ZnSe (Cm), Cu-for-Zn substitution (Cu_{Zn}) (site 3 of 6), 1 in 18 / DFT (r2SCAN) (remark: doubtful) / total spin magnetic moment of the cell: 0.333 μ_B / largest on-site spin moment: 0.121 μ_B
Rb2ZrClBr5 (I4mm), Se-for-Cl substitution (Se_{Cl}), 1 in 4 / DFT (r2SCAN) / a: 7.620 Å / c: 10.58 Å / average distance from the dopant site to its nearest neighbor: 2.601 Å / relative change in volume per atom: 0.539 %
Hf5Ga6 (Cmmm), neutral Hf vacancy defect (Vac_{Hf}) (site 2 of 3), 44-atom cell, Hf-rich / PET-OMAD-S (machine-learned potential) / energy of formation: 2.99 eV
Au2Zn2Al, (010)-oriented film, about 14 Å thick (on the ordered crystal's own axes), with Ni for the outermost Au / DFT (r2SCAN) (remark: doubtful: the cells may differ in a second way, such as a distortion that only some of them made, so their differences needn't come from the stated change) / DOS near EF (about ±0.2 eV): 0.326 states/eV per atom
Y4HfC3N2 (Cm) / DFT (r2SCAN) / V/N: 14.9 Å3/atom
Ca7Mg2SN5 (P1), middle pair / hybrid DFT (HSE06) (remark: doubtful: the reference from which the result counts may be unsound) / pair interaction energy E_int (negative values indicate attraction): 0.560 eV
TiPd14Sn (P4/mmm), neutral Pd vacancy defect (Vac_{Pd}) (site 2 of 5), 32-atom cell / DFT-PBEsol / DOS near EF (about ±0.4 eV): 1.027 states/eV per atom
Nb2Ir2In (P4/mbm), (100)-oriented surface, 7.7 Å film / DFT (r2SCAN) / γ_surf: 2.32 J m⁻²